| formula | case | theory | remark | forward activation barrier from the adsorbed reactant [eV] | reverse barrier referenced to the products adsorbed separately [eV] | change in transition-state energy from the clean surface, with both energies relative to the gas [eV] |
|---|---|---|---|---|---|---|
| loss of one I atom from adsorbed MoI2 to the Mo(110) surface, leaving MoI* and I*, at an oxygen precoverage of 6.2 atoms per nm² | 1.12 nm² cell | RPBE//rev-vdW-DF2 | the layer rearranges into a higher form than its reference, and a lower one may exist | 0.45 | 0.00 | 1.40 |